First-principles data

| Compound | Symmetry | Case | Theory | Mean nearest-neighbour (NN) spacing [Å] | Distance from phosphorus to the closest atom in its first coordination shell [Å] | Distance from P to its farthest first-shell neighbor [Å] |
|---|---|---|---|---|---|---|
| GaInAsP | No. 115 | +1.5% [001] uniaxial strain, lateral dimensions fixed | HSE06 hybrid DFT | 2.491 | 2.428 | 2.560 |